Crystal; Case; Functional; Remark; Core-level Zr 3d5/2 binding-energy shift (relative to the substrate's own line) [eV]
hydroxylated (-111) surface of monoclinic ZrO2 with 4.5 bridging OH groups per nm²; "surface Zr atom (bonded to 6 O, and to Cl of the adsorbate; 1.7 Å below the adsorbate-free surface's top heavy atom) beside reacted Cl2 (split into Cl (on Zr) and ClHO (with OH from the slab, on Zr)), coverage 0.75 per nm²"; PBEsol ΔSCF on r2SCAN+rVV10 geometries; "its lab check passed, but had no case like this; other products may be lower; less sure for a transition metal in a compound"; 0.05